Simulation summary

AuSi [P63/mmc, No. 194]
functional: HISS+SOC
calculated VBM–CBM gap: 0.00 eV

CCl2F3I [Cmce, No. 64], +2.4% uniaxial strain parallel to [001]
functional: HSE06+D3(BJ)
calculated VBM–CBM gap: 3.28 eV